Calculated properties

According to HSE06 ΔSCF on r²SCAN+rVV10 geometries, a surface Si atom (bonded to 3 N, and to O of the adsorbate; 1.8 Å below the adsorbate-free surface's top heavy atom) beside reacted 2,2,6,6-tetramethyl-3,5-heptanedione (enol) (inserted into a surface Si-N bond) on a-Si3N4 surface at coverages of 4.3 nm⁻² for NH2 and 4.3 nm⁻² for NH (coverage = 0.43/nm2) (remark: its lab check passed, but had no case like this; one small patch, and a learned potential made the glass; the surface is metastable, as it has a lower form; other products may be lower) has a Si 2p3/2 BE (vs. E_vac of the adsorbate-free surface, one-point calibration to experiment) of 105.64 eV and a silicon 2p3/2 core-electron binding energy shift (ΔCEBE) from the same level in the substrate of 0.37 eV.
At the HSE06 ΔSCF on r²SCAN+rVV10 geometries level, a surface Si atom (bonded to H and 3 Si; 1.1 Å below the adsorbate-free surface's top heavy atom) beside reacted H2S (split into SH (on Si) and H (on Si)) on bare 2×2 adatom–rest-atom reconstructed (111) face of Si (coverage = 0.65/nm2) (remark: its lab check passed, but had no case like this; the real surface's full reconstruction is left out; other products may be lower) shows a Si 2p3/2 BE (vs. E_vac of the adsorbate-free surface, one-point calibration to experiment) of 104.32 eV and a silicon 2p3/2 core-electron binding energy shift (ΔCEBE) from the same level in the substrate of 0.22 eV.